Simulation summary

[r2SCAN] NaHgInBr6 in P312: conduction-band effective mass = 0.34 m0
[PBEsol] Li2GaBTe4 in I-4: conduction-band effective mass = 0.50 m0
[optB88-vdW] SrZrGe2O7 in C2: conduction-band effective mass = 0.48 m0
[mBJ] B2Al2NP3 in C2: conduction-band effective mass = 0.33 m0
[PBEsol] Na6AgAuO2 in P-6m2: conduction-band effective mass = 0.80 m0
[r2SCAN+D3(BJ)-ATM] LaAgOSe in P4/nmm: conduction-band effective mass = 0.30 m0
[TASK] Al4NAs2Sb in I-4: conduction-band effective mass = 0.21 m0
[BEEF-vdW] Ba2SnPb3O6 (barium tin lead oxide) in P1: conduction-band effective mass = 0.89 m0
[AM05] tetragonal scheelite LuNbO4: conduction-band effective mass = 2.09 m0
[HISS] YSbO4 in I41/a: conduction-band effective mass = 0.45 m0
[r2SCAN] Pb2HgS3 (lead mercury sulfide) in Cmcm (remark: doubtful: the gap is so narrow that the bands may be inverted): conduction-band effective mass = 0.97 m0
[r2SCAN] LiZn2GaSe4 in I-42m: conduction-band effective mass = 0.18 m0
[rev-vdW-DF2] YInSe3 (yttrium indium selenide) in R3m: conduction-band effective mass = 0.18 m0
[r2SCAN] BaGaSb in P3m1 (remark: doubtful: the gap is so narrow that the bands may be inverted): conduction-band effective mass = 0.24 m0
[LAK] Sc2O2S in P-3m1: conduction-band effective mass = 0.84 m0
[r2SCAN+rVV10] SrPbCu4O4 (strontium lead copper oxide) in I-4m2: conduction-band effective mass = 0.71 m0
[HSE06] Cd2AlPN4 in Pmn21: conduction-band effective mass = 0.31 m0
[HLE16] Ba5Se4Te in Immm (remark: doubtful): conduction-band effective mass = 0.62 m0
[HSE06+D3(BJ)] YZnSbS in R-3m (remark: doubtful): conduction-band effective mass = 0.13 m0
[optB88-vdW] ScAlN2 (scandium aluminum nitride) in R-3m: conduction-band effective mass = 0.37 m0
[HSE06] Rb4SeTe in R-3m: conduction-band effective mass = 0.32 m0
[r2SCAN] Sr2CdBiSb (strontium cadmium bismuth antimonide) in Cmc21: conduction-band effective mass = 0.08 m0
[GFN1-xTB (tight binding)] B2PN in P-4m2: conduction-band effective mass = 0.63 m0
[rMS-RPBEl] KSnAs (potassium tin arsenide) in R3m: conduction-band effective mass = 0.09 m0
[r2SCAN] Sn3PbCl8 (tin lead chloride) in Cm: conduction-band effective mass = 0.78 m0
[optB86b-vdW] MgCd2ZnO4 (magnesium cadmium zinc oxide) in R3m (remark: doubtful: the gap is so narrow that the bands may be inverted): conduction-band effective mass = 0.11 m0
[LDA] Na2SrSbF in P4/mmm: conduction-band effective mass = 0.17 m0
[HSE06] Cs4TeSeS4 in Cm: conduction-band effective mass = 0.63 m0
[r2SCAN] InGaAl4P2Sb4 in Cm: conduction-band effective mass = 0.20 m0
[r2SCAN+D3(BJ)-ATM] Cs3At2IBr3Cl3 in Cm: conduction-band effective mass = 1.03 m0
[GAM] NaK3S2 (sodium potassium sulfide) in P-4m2: conduction-band effective mass = 0.35 m0
[r2SCAN] NaAg2AlF6 (sodium silver aluminum fluoride) in Fm-3m: conduction-band effective mass = 0.49 m0